Computed values

Q: What does DFT-PBEsol give for Mg3ZnO4 (Cmmm)?
A: The formation energy per atom is -2.42 eV per atom.

Q: What does DFT-PBEsol give for NaPdPSe4 (I4/mcm)?
A: The formation energy per atom is -0.42 eV per atom.

Q: What does LAK give for defect pyrochlore CsW₂O₆ (remark: doubtful: it includes the strain energy of another functional's geometry)?
A: The formation energy per atom is -2.41 eV per atom.

Task: estimate the SevenNet-0 (machine-learned potential) result for CdZnSn₂O₆ (R3, #146).
Answer: formation energy per atom -1.50 eV per atom

Task: estimate the DFT (LDA) result for CaCdZn₆S₈ (P4̄2m, #111).
Answer: formation energy per atom -0.99 eV per atom

Task: estimate the DFT-PBEsol result for GeTaP₂Cl (Ima2, #46).
Answer: formation energy per atom -0.19 eV per atom

Task: estimate the DFT-PBEsol result for HfRu₂N₃ (P3̄m1, #164) (remark: doubtful).
Answer: formation energy per atom -0.29 eV per atom

Q: What does DFT-r2SCAN give for CaNSe₃ (R3̄, #148) (remark: doubtful: it includes the strain energy of another functional's geometry)?
A: The formation energy per atom is -0.32 eV per atom.